Relaxed structures from a DFT study of interstitial O near the interface of amorphous HfO2 on amorphous InGaZn4O7

They can include metastable forms and reference structures, such as a clean host or a free molecule. Learned potentials proposed many of the starting structures, and made any amorphous part.

A periodic cell (Ga22Hf80In22O315Zn88, charge +1, net moment 1 μB), relaxed in HSE06:
527
Lattice="11 11 0 -11 11 0 0 0 26.5684" pbc="T T T"
O -6.609 8.591 0.121
O 4.427 8.701 0.09
O 7.081 8.945 0.406
O -0.028 7.107 0.543
O 2.998 6.5 0.629
O 2.943 17.469 0.644
O -0.05 18.157 0.568
In 1.466 2.51 0.837
O -4.213 8.958 0.894
O -1.253 9.485 0.883
In 1.51 13.502 0.859
O -1.362 20.544 0.945
Zn -3.645 7.094 1.104
Zn 0.196 10.771 1.07
Zn -3.304 17.405 1.11
Zn 0.134 21.792 1.053
O -4.824 5.543 1.32
O 6.544 8.134 1.277
Zn -5.059 12.705 1.341
O 1.332 4.478 1.44
Zn -8.148 8.372 1.411
Zn 2.893 8.363 1.421
Zn 5.878 12.812 1.381
O -4.849 16.27 1.352
O -9.166 9.958 1.491
O 1.913 9.972 1.507
O -5.874 10.924 1.495
O 5.319 10.884 1.491
O 1.279 15.462 1.461
In -2.991 10.478 1.558
In 7.942 10.628 1.586
O -0.154 1.592 2.023
Zn 4.47 6.006 1.961
O -0.06 12.56 2.048
Zn 4.427 17.047 1.951
Zn 3.408 11.07 2.072
Zn -0.806 7.899 2.18
Zn -7.697 11.056 2.165
Zn -0.815 18.963 2.218
O -3.102 12.385 2.288
O 7.782 12.495 2.38
Zn -5.457 9.154 2.487
O -8.397 12.856 2.466
O 2.713 12.852 2.451
O 5.439 14.21 2.606
O -2.076 4.14 2.701
Zn -4.062 4.376 2.707
O -5.546 13.97 2.682
O -2.092 15.069 2.7
O -2.463 18.069 2.701
Ga -1.684 2.382 2.804
O -2.55 7.242 2.784
Zn 5.398 9.182 2.811
Ga -1.634 13.32 2.775
Zn -4.085 15.147 2.791
O 4.18 7.737 2.891
O -6.769 7.822 2.86
Zn 1.506 5.159 3.19
Zn 1.51 16.162 3.201
O 7.105 9.929 3.52
O 3.505 5.349 3.602
O -3.956 9.953 3.571
O 3.487 16.429 3.611
Zn 0.989 1.851 3.714
O 0.153 6.504 3.662
Zn 1.061 12.816 3.72
In -7.253 14.16 3.741
In 3.775 14.231 3.736
O 0.165 17.466 3.704
O -0.716 9.171 3.924
O 4.112 10.504 3.958
O -7.018 10.603 4.021
O -0.716 20.141 3.953
In -1.934 5.712 4.136
In -1.933 16.664 4.143
O 1.729 3.526 4.427
Zn -2.784 8.668 4.415
Zn -5.219 11.249 4.393
Zn 5.879 11.326 4.375
O 1.774 14.513 4.426
O -1.018 1.868 4.526
O -0.985 12.86 4.522
O -3.887 4.879 4.632
Ga 3.604 6.97 4.641
O 2.219 8.347 4.615
Zn 8.286 8.81 4.631
Ga 3.66 18.069 4.578
O 2.217 19.35 4.619
Zn -0.853 10.934 4.725
O -3.886 15.831 4.65
Ga 0.429 7.957 4.773
Zn 10.224 10.934 4.754
Ga 0.44 18.911 4.797
O 5.046 13.074 5.045
Ga 2.815 10.02 5.138
O -9.71 11.304 5.117
O 1.38 11.306 5.083
O -6.013 13.075 5.117
Ga -8.24 10.033 5.194
Zn -4.643 14.345 5.549
Zn 6.397 14.371 5.514
O -2.699 7.196 5.671
O -5.926 7.391 5.698
O 5.083 7.395 5.661
O -2.707 18.187 5.662
Zn 1.068 4.687 5.896
O -0.931 4.967 5.866
Zn 1.063 15.673 5.905
O -0.946 15.94 5.879
Zn -1.403 3.071 6.117
Zn -4.455 6.147 6.092
O -2.077 10.414 6.128
O 8.912 10.359 6.088
Zn -1.409 14.039 6.116
Zn -4.464 17.137 6.073
O 2.437 6.083 6.234
O 6.071 10.848 6.338
O 2.38 17.071 6.298
O -4.965 10.845 6.386
O 0.114 7.917 6.578
Ga 1.239 12.345 6.639
O 0.09 18.913 6.59
Ga 1.2 1.36 6.666
O 7.807 13.408 6.732
Zn -5.615 8.982 6.761
Zn 5.381 8.976 6.753
Zn -6.316 12.271 6.821
Zn 4.72 12.29 6.781
O -3.208 13.412 6.76
O 0.497 3.012 6.932
O -7.668 9.518 6.903
O 3.367 9.543 6.867
Ga 7.729 11.502 6.946
O 0.503 13.983 6.921
O -5.616 15.532 6.922
O 5.377 15.511 6.901
Ga -3.296 11.503 6.956
In -1.522 6.574 7.329
In -1.527 17.556 7.332
Zn -0.779 9.563 7.363
O -8.148 12.125 7.435
O 2.897 12.147 7.417
Zn -0.752 20.554 7.403
Zn 3.726 5.294 7.518
Zn 3.717 16.294 7.497
Zn 2.005 7.655 7.552
Zn 1.99 18.633 7.58
O 0.068 0.337 7.702
O 0.16 11.292 7.697
O -3.354 5.535 7.993
O -3.343 16.527 8.005
O -4.64 8.345 8.373
O 6.355 8.346 8.357
In -4.401 14.666 8.447
In 6.592 14.676 8.443
Ga -8.321 10.455 8.488
Ga 2.698 10.47 8.465
O -5.746 13.029 8.531
O 5.28 13.021 8.505
Zn 0.654 3.897 8.734
O -0.309 5.58 8.737
O -1.582 8.395 8.745
O 7.726 11.254 8.748
Zn 0.669 14.89 8.717
O -0.3 16.571 8.737
O 3.499 6.899 8.843
O 1.496 9.097 8.822
O -3.29 11.262 8.764
O -1.594 19.388 8.758
O 1.428 20.116 8.807
O 2.623 4.158 8.912
O 2.635 15.151 8.91
O 3.497 17.907 8.87
Zn -7.672 13.36 9.227
Zn 3.348 13.358 9.21
Ga 0.252 0.926 9.449
Ga 0.272 11.925 9.433
Zn -6.348 8.357 9.485
Zn 4.648 8.354 9.473
In -4.241 6.47 9.62
O -6.803 10.251 9.619
O 4.216 10.253 9.602
Zn -5.249 11.538 9.642
Zn 5.763 11.541 9.634
In -4.24 17.467 9.617
O -0.297 2.597 9.822
In -3.273 9.348 9.803
In 7.723 9.344 9.805
O -8.952 11.77 9.844
O 2.07 11.775 9.829
O -0.285 13.592 9.807
O -5.635 15.915 10.043
O 5.371 15.908 10.035
In -0.035 8.951 10.279
In -0.053 19.948 10.317
O -0.857 10.876 10.376
O 10.125 10.88 10.393
Zn -2.736 12.361 10.438
Zn 8.28 12.362 10.432
O -3.626 14.131 10.416
O 7.384 14.13 10.408
In 3.317 5.525 10.463
Ga -0.711 5.936 10.468
In 3.32 16.515 10.461
Ga -0.707 16.925 10.465
O -2.557 6.127 10.883
O -4.921 7.994 10.871
O 6.09 8.003 10.857
O -2.553 17.126 10.884
O 4.096 13.093 11.041
O 0.537 7.14 11.058
O -4.079 10.982 11.103
O 6.934 10.987 11.094
O -6.924 13.095 11.055
O 0.537 18.129 11.066
Zn -5.429 14.361 11.372
Zn 5.584 14.357 11.372
O -2.049 8.869 11.482
In -7.672 10.987 11.548
In 3.339 10.99 11.533
O -2.049 19.87 11.494
Zn -2.561 4.278 11.64
Zn -2.563 15.279 11.641
O -0.562 4.568 11.716
O -0.566 15.56 11.716
Zn -0.229 2.636 11.78
Zn -0.222 13.631 11.764
O -9.405 9.806 11.932
O 1.601 9.825 11.929
O 3.716 6.964 12.018
O 2.321 4.62 12.091
O 2.314 15.608 12.081
O 3.719 17.925 12.063
Zn 2.057 7.975 12.167
Zn -1.563 10.623 12.232
Zn 9.419 10.628 12.249
Zn 2.062 18.957 12.177
O -1.909 12.604 12.289
O 9.088 12.61 12.299
Zn -8.252 13.68 12.407
Zn 2.76 13.677 12.4
Zn -2.694 7.4 12.551
Ga -5.828 7.957 12.579
Ga 5.175 7.966 12.565
O -6.287 9.744 12.59
O 4.727 9.754 12.583
Zn -2.69 18.392 12.551
Zn -4.627 10.788 12.948
Zn 6.381 10.797 12.944
O 1.025 1.84 12.98
O 1.029 12.844 12.972
Zn 0.555 5.462 13.087
Zn 0.554 16.456 13.085
O -5.854 15.02 13.176
O 5.149 15.019 13.173
O -4.452 7.039 13.427
O 6.544 7.04 13.418
O -7.279 11.942 13.463
O 3.725 11.949 13.453
O -2.817 4.109 13.562
O -2.818 15.107 13.562
Zn 3.483 16.108 13.633
Zn 3.48 5.089 13.653
Zn -9.957 10.868 13.705
Zn 1.046 10.874 13.692
O 1.393 7.134 13.772
O -4.459 12.624 13.782
O 6.545 12.625 13.785
O 1.392 18.126 13.782
O -1.446 6.666 13.885
O -0.8 9.982 13.879
Ga -2.731 13.277 13.854
Ga 8.271 13.281 13.865
O -1.447 17.665 13.891
O -0.797 20.979 13.885
Zn -4.507 5.096 13.977
Zn -4.507 16.097 13.973
Zn -0.257 8.132 14.337
O -3.837 9.596 14.292
O 7.171 9.6 14.289
Zn -0.254 19.129 14.345
O 2.951 3.198 14.413
O 2.955 14.204 14.406
O -0.074 4.273 14.643
Zn -6.93 10.262 14.614
Zn 4.073 10.271 14.606
O -0.074 15.274 14.646
O -6.488 8.208 14.728
O 4.512 8.211 14.717
Hf -6.193 13.236 14.683
Hf 4.808 13.241 14.68
O -8.822 9.728 14.901
O 2.182 9.736 14.892
Hf 1.128 2.693 14.991
Hf 1.133 13.696 14.982
O -1.708 12.533 15.184
O 9.299 12.534 15.189
Hf -1.726 5.267 15.354
O 3.091 5.765 15.446
Hf 2.573 7.726 15.416
Hf -2.262 10.333 15.378
Hf 8.742 10.333 15.385
Hf -1.724 16.266 15.358
O 3.099 16.76 15.445
Hf 2.574 18.716 15.43
Hf -4.496 7.852 15.533
Hf 6.505 7.856 15.525
O -3.738 5.901 15.617
O -10.028 11.862 15.608
O 0.967 11.864 15.597
O -3.738 16.905 15.613
O -6.233 11.694 16.021
O 4.77 11.696 16.017
O -5.905 14.777 16.038
O 5.096 14.772 16.042
O -2.532 8.352 16.113
O -2.53 19.353 16.117
O -2.812 3.772 16.238
O 0.64 7.954 16.157
O -2.815 14.774 16.238
O 0.642 18.939 16.168
O -0.758 10.003 16.625
O -3.469 11.463 16.555
O 7.538 11.462 16.563
O -0.747 20.997 16.625
O 1.815 3.317 16.815
O 1.822 14.31 16.808
Hf -9.693 10.279 16.877
Hf 1.299 10.279 16.862
O -5.62 6.571 17.021
O 5.373 6.571 17.01
O -5.133 9.103 17.017
O 5.868 9.104 17.01
Hf 3.369 4.636 17.125
O -1.186 6.032 17.135
Hf 3.379 15.622 17.118
O -1.191 17.031 17.146
O -8.102 8.769 17.195
O 2.893 8.77 17.187
Hf -2.278 13.073 17.219
Hf 8.723 13.08 17.225
Hf -4.414 4.717 17.378
Hf -4.423 15.714 17.364
Hf -0.91 8.041 17.466
Hf -0.908 19.043 17.471
Hf -5.161 11.068 17.67
Hf 5.84 11.07 17.669
O -0.761 14.505 18.049
O -0.766 3.512 18.064
O -9.073 11.704 18.091
O 1.927 11.697 18.08
Hf -6.531 7.926 18.192
Hf 4.464 7.929 18.18
O -0.869 1.032 18.305
O 2.963 6.223 18.321
O -0.866 12.034 18.3
O 7.227 13.848 18.327
O -3.77 13.857 18.324
O 2.969 17.22 18.311
Hf 0.889 2.307 18.519
Hf 0.895 13.3 18.512
O -6.134 15.257 18.493
O 4.873 15.256 18.501
O 0.319 9.393 18.645
O -3.329 5.804 18.745
O -3.342 16.817 18.748
O 0.32 20.398 18.656
O -2.257 8.66 18.923
O -2.259 19.664 18.923
O -6.286 9.88 18.97
O 4.719 9.879 18.965
O -3.523 11.275 19.015
O 7.469 11.268 19.026
O 2.3 3.796 19.219
Hf -1.46 5.101 19.19
O -5.927 12.483 19.211
O 5.082 12.482 19.224
O 2.307 14.793 19.206
Hf -1.47 16.075 19.181
O 0.29 6.856 19.339
O 0.306 17.875 19.354
Hf -1.651 10.6 19.568
Hf 9.34 10.606 19.574
O -5.374 7.431 19.842
O 5.608 7.399 19.824
Hf 1.834 5.677 20.083
Hf -6.836 14.218 20.079
Hf 4.166 14.222 20.09
Hf 1.849 16.68 20.058
Hf 7.639 7.641 20.253
Hf -3.348 7.691 20.304
Hf -3.814 12.968 20.306
Hf 7.179 12.973 20.314
O -2.371 3.624 20.373
Hf 1.055 8.765 20.371
O -2.371 14.616 20.374
Hf 1.036 19.75 20.384
O 0.598 1.991 20.523
O 0.614 12.991 20.519
O 2.736 7.562 20.626
O -8.631 10.292 20.59
O 2.39 10.298 20.587
Hf -6.673 10.964 20.557
Hf 4.349 10.959 20.564
O 2.745 18.568 20.612
O -0.074 4.672 20.735
O -0.075 15.66 20.718
O -2.037 12.11 20.846
O -2.03 6.397 20.934
O 8.954 12.112 20.852
O -2.016 17.383 20.89
O -0.136 10.336 21.053
O -5.119 14.411 21.087
O 5.874 14.401 21.117
O -0.158 21.325 21.063
O 3.563 4.995 21.188
O -7.7 12.657 21.171
O 3.317 12.656 21.183
O 3.543 15.985 21.186
O -2.651 9.511 21.291
O 8.326 9.485 21.305
O -4.867 11.51 21.424
O 6.152 11.496 21.445
Hf -1.02 2.732 21.568
Hf -1.007 13.717 21.568
Hf 4.669 7.349 21.663
Hf -6.325 7.4 21.674
Hf -9.453 11.705 21.832
Hf 1.566 11.712 21.84
O -6.316 9.448 21.911
O 4.741 9.405 21.855
O 6.712 7.894 22.134
O -0.051 7.978 22.065
O -0.11 18.975 22.094
O -4.303 8.001 22.163
O 1.399 5.937 22.315
O 1.364 16.951 22.298
Hf -0.795 16.87 22.419
Hf -0.779 5.887 22.454
O -5.255 5.901 22.631
Hf 6.639 9.957 22.646
O 5.658 5.861 22.728
Hf -4.427 10.047 22.722
O -3.173 13.507 22.663
O 7.84 13.542 22.666
Hf -1.128 9.854 22.847
Hf -4.477 15.046 22.94
Hf -1.113 20.858 22.879
O -0.186 1.141 22.955
O 1.731 3.254 22.971
O -9.47 9.714 23.019
O 1.587 9.738 23.014
O -0.172 12.164 22.953
O 1.71 14.271 22.986
Hf 6.521 15.086 22.961
Hf 2.955 4.676 23.138
Hf 2.915 15.713 23.129
O -0.708 3.936 23.192
O -0.74 14.939 23.192
O -2.776 16.488 23.35
O 3.526 18.247 23.346
O -2.731 5.483 23.436
O 3.553 7.335 23.36
Hf 1.529 7.715 23.461
Hf 1.487 18.695 23.484
O -2.731 10.872 23.576
O 8.257 10.882 23.552
O -6.393 14.453 23.617
O 4.59 14.538 23.632
O -2.162 8.257 23.787
O -8.663 11.97 23.77
O 2.366 11.993 23.776
O -2.262 19.303 23.877
Hf -3.893 7.081 24.092
Hf -3.926 18.029 24.104
O -5.286 11.573 24.221
O 5.668 11.668 24.26
O 6.012 8.911 24.449
Hf 0.522 2.481 24.483
O -0.031 6.721 24.479
O -4.953 8.881 24.498
Hf 0.486 13.504 24.501
O -0.083 17.741 24.493
Hf -3.261 12.508 24.642
Hf 7.749 12.531 24.602
O 2.48 5.701 24.844
O -0.238 9.677 24.75
Hf -6.971 12.851 24.819
Hf 4.001 12.954 24.83
O -0.257 20.642 24.789
Zn -1.877 4.158 24.887
O -3.854 14.579 24.935
Zn -1.911 15.2 24.896
O 2.4 16.701 24.854
Hf -9.195 10.428 25.003
Hf 1.8 10.454 24.991
O 7.144 14.578 24.952
O -1.483 2.123 25.104
O -1.495 13.124 25.115
O -5.415 6.123 25.244
O 5.597 6.151 25.33
O 2.142 8.444 25.281
O 2.152 19.422 25.27
Hf -7.113 7.152 25.457
Hf 3.92 7.22 25.458
O 2.378 2.895 25.576
Hf -1.144 8.085 25.643
O 2.339 13.949 25.587
O -0.015 4.121 25.727
O -7.358 10.995 25.732
O -0.071 15.151 25.73
Hf -1.212 19.075 25.673
O 3.611 11.113 25.81
O -2.802 6.986 25.905
Hf 5.495 10.311 25.933
O -2.72 17.704 25.873
O 0.792 0.884 26.051
Hf -5.461 10.166 26.056
O 0.794 11.899 26.053
Zn -5.172 15.335 26.212
O -3.763 11.418 26.336
O 7.251 11.454 26.314
Zn 5.89 15.415 26.253
Hf 1.112 5.643 26.38
O -5.937 13.547 26.357
O 5.032 13.642 26.392
Hf 1.058 16.65 26.41
